Computed values

| compound | space group | system | theory | remark | magnetic moment [μB per atom] |
|---|---|---|---|---|---|
| RbCrVCl6 | P312 | (11-20) surface, 12.4 Å film | DFT (PBEsol) | - | 0.67 |
| CrClBr$_2$ | C2/m, monoclinic | two-dimensional (2D) nanosheet, 1L | rev-vdW-DF2 | - | 0.75 |
| UAu2Al2 | Cmme | - | DFT-LDA | not the ground state | 0.44 |
| Ba2MnB2O6 | C2/m | (010) surface, 8.0 Å film | HISS | not the ground state | 0.45 |
| ordered CrGaSe$_{1.5}$S$_{1.5}$ | Cm, monoclinic | - | vdW-DF2 | - | 0.60 |
| Rh$_4$VMg$_3$ | P4/mmm, tetragonal | (110) slab, 4.3 Å thick | DFT (PBEsol) | - | 0.00 |
| RbFeMo2O8 | P-3 | - | HSEsol | not the ground state | 0.42 |
| Pd$_3$Co$_3$Fe | Imm2, orthorhombic | (100) slab, 6.6 Å thick | r2SCAN meta-GGA | - | 1.43 |
| Ni$_4$Pt$_2$Co$_3$ | - | (100)-oriented film, roughly 11 angstroms thick, using the ordered phase's crystallographic axes, outermost nickel atoms replaced by copper | HSE06 hybrid DFT | - | 1.10 |
| CrHfP | P$\bar{6}$2m, hexagonal | (10$\bar{1}$0) slab, 22.7 Å thick | DFT (PBEsol) | - | 0.12 |
| Ga$_3$Co$_4$Ge | P4/mmm, tetragonal | - | DFT (PBEsol) | - | 0.18 |
| MnPbTeO6 | P312 | (11-20) surface, 5.1 Å film | HSE06 hybrid DFT | not the ground state | 0.33 |